Computed values

Compound  Symmetry  Method  Calculated absorption threshold measured from the band-gap energy [eV]  Threshold energy for direct absorption of 10 per micrometer [eV]  Direct absorption coefficient at 589 nm [per μm]  Maximum theoretical PV efficiency for a 0.5-micrometer-thick absorber (direct absorption only) [%]
CaGdCuTeSe2  Cmcm  r2SCAN+rVV10 shifted to the HSE06 gap  0.77  2.95  0.57  16.4